{"compound": "Sr2PbO4-type cadmium orthostannate", "system": "neutral Va_Cd, Cd-rich limit", "method": "r2SCAN meta-GGA", "defect formation enthalpy ΔH_f [eV]": 5.49}
{"compound": "Ta2Te (tantalum telluride)", "space_group": "P4/nmm", "method": "r2SCAN+D4", "E_exf [meV/Å²]": 25.2, "exfoliation energy excluding the vdW contribution [meV/Å²]": 10.0}
{"compound": "Ru5Sr18TlNa6O36", "space_group": "P-3", "method": "r2SCAN meta-GGA", "mean atomic volume [Å^3/atom]": 14.2}
{"compound": "Ca2Ga2GeO7", "space_group": "P21", "system": "(100) surface", "method": "r2SCAN meta-GGA", "surface energy σ [J m⁻²]": 1.03}
{"compound": "InSb2Se4", "space_group": "R-3m", "method": "r2SCAN+rVV10", "shear modulus [GPa]": 11, "tensile modulus [GPa]": 31}
{"compound": "Mn3Zn5 intermetallic", "space_group": "Cmmm", "method": "r2SCAN+rVV10", "calculated VBM–CBM gap [eV]": 0.00}
{"compound": "Pd15VSe32 (palladium vanadium selenide)", "space_group": "P-1", "system": "compare: elements", "method": "DFT-LDA", "LDA equilibrium volume [Å^3/atom]": 18.74, "E_f (LDA) [eV/atom]": -0.359, "largest magnetic moment on any atom from DFT-LDA [μB]": 1.09}
{"compound": "AsTe16Se7O56", "space_group": "Cm", "method": "HSE06+D3", "calculated VBM–CBM gap [eV]": 0.00}
{"compound": "Sc4GeS3", "space_group": "I4/mmm", "system": "(100) surface", "method": "RPBE", "RPBE ΔE_ads(*N) [eV]": 0.19}
{"compound": "perite BiPbO2Cl", "method": "r2SCAN meta-GGA", "formation energy per atom [eV/atom]": -1.43}
{"compound": "Bi2Al4O9", "space_group": "Pbam", "system": "V on Bi's site", "method": "r2SCAN, against HSE06's band edges", "donor level below the CBM [eV]": 2.11, "acceptor transition level relative to the valence band maximum [eV]": 3.20, "trap depth of the deepest defect level, relative to the nearest band edge [eV]": 1.98}
{"compound": "TlSc4S3 (thallium scandium sulfide)", "space_group": "P6_3/mmc", "method": "r2SCAN meta-GGA", "shear modulus [GPa]": 51, "tensile modulus [GPa]": 129}
{"compound": "Mo2Ga2C (molybdenum gallium carbide)", "space_group": "P-3m1", "system": "(0001) surface", "method": "r2SCAN meta-GGA", "work function φ [eV]": 4.61}
{"compound": "CsAsSe2", "space_group": "P2_1/c", "method": "r2SCAN meta-GGA", "formation energy per atom [eV/atom]": -0.76}
{"compound": "CuZrSiAs", "space_group": "P4/nmm", "method": "DFT (PBEsol)", "mean atomic volume [Å^3/atom]": 15.7}
{"compound": "Ga3SiCN3 (11-20) surface", "space_group": "P3m1", "method": "r2SCAN meta-GGA", "ionization energy [eV]": 5.41}
{"compound": "ordered ZnSn0.5Ge0.5N2", "space_group": "Pmn2_1", "method": "r2SCAN meta-GGA", "mean atomic volume [Å^3/atom]": 12.4}
{"compound": "tetragonal calcium titanium oxide", "method": "DD-r2SCANH", "DD-r2SCANH minimum direct gap minus fundamental gap [eV]": 0.02}
{"compound": "Nb4BeC2", "space_group": "C2/m", "method": "r2SCAN meta-GGA", "net magnetization [μB/atom]": 0.00}
{"compound": "CaPd2Si2", "space_group": "I4/mmm", "system": "metal: Ca", "method": "r2SCAN meta-GGA", "reduction limit V_red (vs. Ca) [V]": 0.50, "specific capacity for the first step of reduction by calcium [mAh/g]": 116, "oxidation potential vs. Ca metal [V]": 1.01, "Q_ox (first step, Ca extraction) [mAh/g]": 116}
{"compound": "InIrO4 (indium iridium oxide)", "space_group": "P2/c", "system": "neutral Va_O, O-rich limit", "method": "r2SCAN meta-GGA", "defect formation enthalpy ΔH_f [eV]": 2.91}
{"compound": "LaCo2", "space_group": "P6/mmm", "system": "(10-11) surface", "method": "r2SCAN meta-GGA", "ΔE_ads of undissociated H2 at the r²SCAN level [eV]": -0.13}
{"compound": "Nb18VGa11 intermetallic", "space_group": "C2", "method": "DFT (PBEsol)", "formation energy per atom [eV/atom]": -0.32}
{"compound": "Ag16MnGe7O24", "space_group": "P1", "method": "HSE06 hybrid DFT", "remark": "the magnetic order is undecided", "net magnetization [μB/atom]": 0.06}
{"compound": "Hf4FeSn2 intermetallic", "space_group": "I4/mcm", "system": "(210) surface", "method": "r2SCAN meta-GGA", "surface energy σ [J m⁻²]": 1.53}
{"compound": "Na24Er7InBr48", "space_group": "P-1", "method": "r2SCAN+rVV10", "formation energy per atom [eV/atom]": -1.87}
{"compound": "Bi15Sc16RhO48 (bismuth scandium rhodium oxide)", "space_group": "R3", "method": "r2SCAN meta-GGA", "formation energy per atom [eV/atom]": -2.51}
{"compound": "Sr3AlSb3", "space_group": "Cmce", "method": "derived from HSE06, and from the study of doping limits (r2SCAN, against HSE06's band edges)", "Fermi energy range ΔE_F between the two doping limits [eV]": 1.20}
{"compound": "Sc8C3N (01-12) surface", "space_group": "R-3m", "method": "r2SCAN meta-GGA", "surface energy σ [J m⁻²]": 1.23}
{"compound": "ordered CuBSe0.5S1.5", "space_group": "C2", "method": "derived from a search for surface states (r2SCAN)", "remark": "may differ on a face or cut of like energy", "bulk bandgap retention at the surface with a semilocal functional [%]": 81}
{"compound": "MnZnTeO6", "space_group": "P-31c", "method": "r2SCAN meta-GGA", "formation energy per atom [eV/atom]": -1.52}
{"compound": "Ti10VBi5", "space_group": "I422", "method": "r2SCAN meta-GGA", "shear modulus [GPa]": 52, "tensile modulus [GPa]": 132}